Calculated properties

crystal; method; remark; nearest-neighbor Ta distance at the saddle point of the minimum-barrier hop [Å]; height above the topmost atom of the clean surface at the saddle point of the lowest-barrier hop [Å]; Bader charge in the transition state (TS) of the easiest hop [e]; unsigned Hirshfeld spin moment of the adatom in the transition state for the easiest hop [μB]
isolated Y adatom on Ta(110); r2SCAN+rVV10; -; 2.87; 2.39; 1.10; 0.00
a single B adatom on bare cubic TaN(100), distorted; rev-vdW-DF2; "a lower site may have been missed; a soft, vacancy-free slab, unlike the real crystal"; 2.19; 1.21; -0.44; 0.00